Crystal, Case, Functional, Result
VO(OiPr)3 adsorbed on bare Cu(111), "non-dissociative adsorption, θ = 0.67 nm⁻²", rev-vdW-DF2, shortest O_ads–Cu_surf bond distance 2.29 angstrom
butanal adsorbed on bare Cu2O(111), "coverage 0.81 per nm², intact", r2SCAN+rVV10, shortest O_ads–Cu_surf bond distance 1.87 angstrom; maximum adsorption-induced C–C bond length change 0.030 angstrom; maximum change in C–O bond length upon adsorption 0.027 angstrom; maximum change in C–H bond length upon adsorption -0.014 angstrom